DFT results

[DD-RSH-CAM] zinc-blende Ge0.5Si0.5, Pd-for-Ge substitution (Pd(Ge)): shortest Pd–Si bond length, q = +1 = 2.36 Å, Pd dopant offset from the lattice site at q = +1 = 0.07 Å